r²SCAN run on AuAgS (space group P4₁22, tetragonal) finished: volume = 25.3 Å³ per atom
HSE06 run on Li3TaS4 (space group I-42m) finished: formation energy = -1.30 eV per atom
r²SCAN run on Al₃Mo₂ (space group P-3m1, trigonal) finished: shear modulus = 49 GPa, Young's modulus = 131 GPa
r²SCAN run on AgPd3S4 (space group Pm-3n) finished: largest atomic moment = 0.04 μB, magnetisation = 0.02 T, size of the spin polarisation at Fermi level = 16 %, lead of parallel spins over the best other order = 1.2 meV per magnetic atom